{"compound": "LiC32O4N2H33 (100)", "space_group": "P1", "method": "r2SCAN+D4", "E_surf [J/m²]": 0.13}
{"compound": "CdAl4P4Se", "space_group": "R3m", "method": "r²SCAN", "calculated density [g/cm³]": 3.22, "energy above the convex hull of competing phases [meV/atom]": 32, "atomisation energy per atom [eV atom⁻¹]": 3.87}
{"compound": "Al8Sb2Te9", "space_group": "P21", "method": "r²SCAN", "formation energy from the elements [eV atom⁻¹]": -0.46}
{"compound": "Ag3CdAl2", "space_group": "P3m1", "method": "r²SCAN", "total magnetic moment per atom [μB/atom]": 0.00}